[PBE0-D3(BJ)//ωB97X-D3(BJ)] gas-phase dissociative electron attachment e⁻ + SbCl2(NEtMe) → SbCl2 + NEtMe⁻ (remark: not checked against measurements): thermochemical threshold energy at 0 K = 1.79 eV
[r2SCAN+rVV10] amorphous Si40C44H60 (SiC:H, [H] = 42 at.%), reaction Si-C + HBr → Si-Br + H-C of one molecule with one Si-C bond, lowest of all such bonds tested (remark: barely checked against measurements; the glass is a bond-switching model; probably about 0.2 eV too low, to judge by coupled cluster on molecules): transition-state energy (relative to the free gas and the empty glass) = 0.48 eV